Computed values

γ''-FeN by DFT-PBE → electronic density of states near the Fermi level (within about 0.2 eV) 0.652 states/eV per atom, ⟨vF⟩ 3.644 10⁵ m/s
In₄AuSb₅ in Cm by DFT (LDA) → electronic density of states near the Fermi level (within about 0.2 eV) 0.348 states/eV per atom